Computed values

Task: estimate the r²SCAN+rVV10 result for Sr2O3H3F [P21, #4].
Answer: volume per atom 12 Å³ per atom